{"compound": "NaAg5Po2F2", "space_group": "I4/mmm", "method": "PBEsol+SOC", "remark": "doubtful: it includes the strain energy of another functional's geometry", "alloy formation enthalpy from the Pm-3m parent compounds Na3PoF and Ag3PoF [meV/atom]": -22.62}
{"compound": "NaAg2PoF", "space_group": "P4/mmm", "method": "HSE", "remark": "doubtful: it includes the strain energy of another functional's geometry", "alloy formation enthalpy from the Pm-3m parent compounds Na3PoF and Ag3PoF [meV/atom]": -33.69}